| compound | system | method | remark | net Mo GPC at 100 °C [atoms/nm²] | net Mo GPC at 200 °C [atoms/nm²] |
|---|---|---|---|---|---|
| Mo(C6H6)2/HCOOH thermal ALD process for Mo on Mo(110) | doses: 10 Pa for 2 s then 100 Pa for 10 s, with 5 s purges | a mean-field microkinetic model on optB88-vdW//rev-vdW-DF2 (worse than guessing on published processes) | this model missed its lab check; the model has no sink for the precursor's carbon, so any that stays limits growth; saturation is unsure, as dense layers rebuild the surface; unlimited, CVD-like growth from an endless supply of gas, with solid MoO2 favoured | 12000 | 560 |